We ran PET-OMat-S (machine-learned potential) on In substituting for Si in Zr2MoSi2 (space group P4/mbm) (1 in 12) and found that its substitution energy is 2.49 eV. When Pb_Al in TiAuAl (space group I4mm) (on 1 of 9 sublattice sites) is calculated with HSE06, the substitution energy is 1.81 eV. We ran optB88-vdW on Pb_Mo in MoIr3 (space group P63/mmc) (on 1 of 6 sublattice sites) (remark: doubtful: it includes the strain energy of another functional's geometry) and found that its substitution energy is 3.02 eV. We ran r2SCAN+SOC on Zr_Nb in TaNb2W4Mo (space group Pmmm) (on 1 of 8 sublattice sites) (remark: doubtful: it includes the strain energy of another functional's geometry) and found that its substitution energy is 0.76 eV. We ran PET-OMAD-S (machine-learned potential) on As_Si in BaAu3Si (space group P21/m) (on 1 of 6 sublattice sites) and found that its substitution energy is 0.31 eV. When Sb_Si in full-Heusler Co2FeSi (on 1 of 8 sublattice sites) is calculated with r2SCAN, the substitution energy is 2.37 eV. We ran HSE06 on Sb_Sn in Nb3Mo3SnGe (space group R3) (on 1 of 4 sublattice sites) and found that its substitution energy is -0.32 eV. We ran HSE06 on Ge_C (site 1 of 2) in Hf8C3N4 (space group C2/m) (on 1 of 6 sublattice sites) and found that its substitution energy is 4.39 eV. We ran r2SCAN+D3(BJ)+SOC on Br_Se (site 7 of 7) in Pt3ZrTeSe7 (space group P3m1) (on 1 of 21 sublattice sites) (remark: doubtful: it includes the strain energy of another functional's geometry) and found that its substitution energy is 0.58 eV. When I_Cl (next to 2 Cd and 2 Sr) in SrPbCdO2Cl2 (space group Cm) (on 1 of 8 sublattice sites) is calculated with PBEsol, the substitution energy is 0.95 eV. We ran SevenNet-0 (machine-learned potential) on K substituting for Na (site 1 of 2) in Na2SrSnCl6 (space group R3) (1 in 8) and found that its substitution energy is -0.24 eV. When As_Si (5-fold site) in Y2NbIr4Si3 (space group P-4m2) (on 1 of 12 sublattice sites) is calculated with r2SCAN, the substitution energy is 0.84 eV.